Q: What does DFT-HSE06 give for a defect pair of hydrogen in an interstitial position and germanium on the silicon site (H(i)–Ge(Si)) in beta-Si3N4 (charge 0, spin 1/2, about Cs symmetry, nucleus: N with 2 Si at 1.72 Å and 1 Ge at 1.85 Å, 1.85 Å from the atom with the most spin) (remark: this charge is never the stable one)?
A: The ¹⁴N principal hyperfine coupling constant (smallest in magnitude) is 3.14 MHz, the intermediate-magnitude principal value of the ¹⁴N hyperfine tensor is 3.16 MHz, the ¹⁴N hyperfine A-tensor eigenvalue with the largest absolute value is 27.0 MHz and the core-polarization correction to the ¹⁴N Fermi-contact hyperfine coupling is -7.72 MHz.

Q: What does transition-state theory on r²SCAN+rVV10 give for RuO4 adsorbed on a full inhibitor layer of benzotriazole (bound by benzotriazole → C6H4N3* + ½ H2; 4.7 per nm²), less one molecule per cell, on clean Cu(111) surface (1.48 nm² surface unit cell, gas-phase pressure of 10 Pa) (remark: not checked against measurements; it binds more strongly between the inhibitors; the adsorbed precursor is ionized, so this holds only at about one per cell; with estimated vibrations)?
A: The common logarithm of the fraction of sites occupied by the intact molecule at equilibrium at 250 °C, disregarding reactions is -4.8.